DFT-HSE06 run on CaGe2O5 (Cmce) finished: calculated smallest direct band-gap energy E_g,dir = 4.30 eV, calculated SOC-corrected band gap = 4.30 eV
r2SCAN+rVV10 run on Hf3CBi (Cmcm) finished: B_0 = 134 GPa
DFT-r2SCAN run on double perovskite Ba2YReO6 finished: calculated E_gap = 0.00 eV
DFT-r2SCAN run on InAl3N4(010) slab (Cm) finished: γ_surf = 1.96 J/m2
DFT-r2SCAN run on NaYSe2 (R-3m) finished: volume = 25.6 Å^3/atom
Boltzmann equation in r2SCAN run on Cu2ScSe3 (C2/m) (remark: without scattering by electrons; metallic, and in good metals electrons carry most of the heat; the lattice part leaves out scattering by electrons, so may be too high) finished: lattice thermal conductivity anisotropy ratio κ_max/κ_min at 300 K (BTE, r2SCAN) = 2.11, lattice thermal conductivity along the least conductive direction at 300 K (BTE, r2SCAN) = 1.15 W/(m·K), directionally averaged lattice contribution to the thermal conductivity at 300 K (DFT, r2SCAN) = 1.93 W/(m·K)
DFT-r2SCAN run on Tm2CdIn5 (Pbam), (031) surface finished: γ_surf = 0.90 J/m2
DFT-r2SCAN run on Mg3Ir2P2 (C2/m) finished: B_0 = 81 GPa
HSE06 with spin-orbit coupling where it matters run on wurtzite CdS, carriers: electrons finished: CBM effective mass = 0.18 mₑ [measured: electron mass = 0.21 m_e (hexagonal)]
the Bethe-Salpeter equation (on r2SCAN's bands) run on Na2SeO4 (P21/c) finished: S_1 exciton binding energy (BSE) = 1.379 eV, singlet–triplet energy gap ΔE_ST = 242.8 meV, offset above S_1 of the lowest singlet exciton that is not optically dark = 66 meV
DFT-r2SCAN run on Cd2OS (I-42d) finished: shear modulus μ = 16 GPa, modulus of elasticity = 46 GPa
r2SCAN+rVV10 run on Y3NiGe2(001) slab (Pnma) finished: γ_surf = 1.43 J/m2